barrier layer of 4 nm TiN whose Σ5(210) grain boundaries are stuffed with aluminum and sulfur
functional: our DFT code (PBE) with saddles
log10 of the lifetime in hours: 4.03
solution energy of copper: 0.924 eV
migration barrier of copper: 0.895 eV
boundary energy: -0.688 J/m²

HfO2: the (−111) surface of monoclinic HfO2 with 5 F and 1 H added, and 2 O removed, structure 7e9d58
functional: r²SCAN
energy from the start: -0.40 eV

rhombohedral ordered Nd$_{2}$Hf$_{0.5}$Ti$_{1.5}$O$_{7}$ (space group R$\bar{3}$m), (10$\bar{1}$7)-oriented surface
functional: r²SCAN
surface energy: 1.13 J/m²

tetragonal rubidium sodium barium hydride RbNa$_{2}$BaH$_{5}$ (space group P4/mmm)
functional: r²SCAN
formation energy: -0.37 eV per atom

monoclinic AsPSe$_{3}$ (space group P2$_{1}$/c)
functional: r2SCAN+rVV10
density: 4.41 g/cm³
energy above competing phases: 2 meV/atom
cohesive energy: 3.04 eV/atom

Zr3AlC2 MAX phase (space group P63/mmc)
functional: GGA-PBE
theoretical band gap: 0.00 eV

fluorite-type SnO2 (space group Fm-3m)
functional: GGA-PBE
density: 7.36 g/cm³
cohesive energy: 4.50 eV/atom
states at Fermi level: 0.01 per eV per atom
experiment: SnO2 (P42/mnm): cohesive energy 4.76 eV per atom (heats of formation); SnO2 (phase not stated): density 6950 kg/m³ (tetragonal)

P-doped Ge (100 nm, 1×10²⁰ cm⁻³) on Ga-doped Ge (1×10¹⁷ cm⁻³) annealed for 6000 s at 680 °C
functional: VASP (PBE)
active dopant at the surface: 6.61 10¹⁹ cm⁻³